DFT results

At the r2SCAN+rVV10 level, Ca3Ga2Sb4 (Pnnm) shows an atomic volume of 28.7 Å³ per atom.